Computed values

At the PBEsol on r²SCAN geometries level, Li impurity in Ru₂Al₃ [I4/mmm] (rich limits from the elemental reference phases or the onset of spontaneous vacancy formation, neglecting secondary compound phases) (remark: the same calculation in r2SCAN missed its lab check; this route is in doubt) shows an equilibrium Ea for Ru-vacancy-assisted diffusion from the ground-state site, Ru-rich of 6.28 eV, an equilibrium activation energy Q for diffusion via Al vacancies in the Ru-rich limit, measured from its lowest-energy site of 2.92 eV, an equilibrium activation energy Q for diffusion via Ru vacancies in the Al-rich limit, measured from its lowest-energy site of 3.62 eV and an equilibrium Ea for Al-vacancy-assisted diffusion from the ground-state site, Al-rich of 5.85 eV.